Calculated properties

[DFT-LDA] PdCuZn₂ (P4/mmm), Ag-for-Pd substitution, 1 in 8 (remark: doubtful: it includes the strain energy of another functional's geometry): substitution energy = 1.21 eV
[HSE] chalcopyrite cadmium silicon diarsenide, S-for-As substitution, 1 in 16 (remark: doubtful: it includes the strain energy of another functional's geometry): substitution energy = 0.74 eV
[r2SCAN+SOC] LaCuIn (P31m), Mg-for-In substitution, 1 in 9 (remark: doubtful: it includes the strain energy of another functional's geometry): substitution energy = 0.79 eV
[r²SCAN] Zr₅Al₂Sb (Fmmm), Pb-for-Sb substitution, 1 in 4: substitution energy = 1.37 eV
[PET-OMat-S (machine-learned potential)] fct CoPt, Sc-for-Co substitution, 1 in 16: substitution energy = -2.35 eV
[HSE] Sr₃SiO₅ (strontium oxyorthosilicate) (P4/ncc), Ca-for-Sr substitution (6-fold site), 1 in 12: substitution energy = -0.16 eV
[BEEF-vdW] KNaCuAs (P2₁/m), Zn-for-Cu substitution, 1 in 8 (remark: doubtful: it includes the strain energy of another functional's geometry): substitution energy = 0.60 eV
[GGA-PBEsol] MgZrRhAl (F4̄3m), Hg-for-Al substitution, 1 in 8: substitution energy = 1.04 eV
[rMS-RPBEl] MgNiSi3 (C2/m), Cu substituting for Ni, 1 in 10 (remark: doubtful: it includes the strain energy of another functional's geometry): substitution energy = 1.31 eV
[GGA-PBEsol] La₂CoCuC (P4/mmm), Ag-for-Cu substitution, 1 in 6: substitution energy = -0.39 eV
[optPBE-vdW] TiTa₂VC₃ (R3m), Si-for-C substitution (next to 3 Ta and 3 V), 1 in 12 (remark: doubtful: it includes the strain energy of another functional's geometry): substitution energy = 1.99 eV
[r2SCAN+rVV10] thortveitite-type scandium pyrosilicate, vanadium-for-Si substitution, 1 in 8: substitution energy = 1.87 eV
[DFT-LDA] YAgAl (P31m), Mg-for-Ag substitution (next to 6 Al and 3 Y), 1 in 9 (remark: doubtful: it includes the strain energy of another functional's geometry): substitution energy = 1.10 eV
[PET-MAD-S 1.6 (machine-learned potential)] Sc₄Sb₃Se (Cmmm), Sn-for-Sb substitution (site 1 of 2), 1 in 12: substitution energy = 1.07 eV
[PET-OMat-S (machine-learned potential)] Ba₂SrSn₂Sb₄ (C2/m), Si-for-Sb substitution (7-fold site), 1 in 16: substitution energy = 0.79 eV
[MACE-MPA-0 (machine-learned potential)] CaCuBi (P4/nmm), Sn-for-Bi substitution, 1 in 8: substitution energy = -0.10 eV
[r²SCAN] Hf₂CSe (R3m), Mo-for-Hf substitution (site 1 of 2), 1 in 14: substitution energy = 2.88 eV
[r2SCAN+D3(BJ)-ATM] HfGeO₄ (hafnium germanate) (P4̄2₁m), Si-for-Ge substitution, 1 in 4: substitution energy = -2.67 eV
[GGA-PBEsol] NiSi (Pmmn), In substituting for Si, 1 in 16: substitution energy = 1.68 eV
[r²SCAN] A15 Ta₃Sn, Bi-for-Ta substitution, 1 in 24: substitution energy = 1.93 eV
[r²SCAN] chalcopyrite CuAlSe2 (I-42d), Ru substituting for Al, 1 in 10: substitution energy = 3.40 eV
[HSE06+D3(BJ)] Ta₃NbMoS₁₀ (Cm), Cl-for-S substitution (site 7 of 10), 1 in 30 (remark: doubtful: the cell isn't fully relaxed): substitution energy = -0.56 eV
[r²SCAN] LiSrP (P6̄m2), Lu-for-Sr substitution, 1 in 8: substitution energy = 0.74 eV
[PET-OMat-S (machine-learned potential)] BeZn₃O₄ (Pmn2₁), Ag-for-Zn substitution (site 1 of 2), 1 in 12: substitution energy = 3.44 eV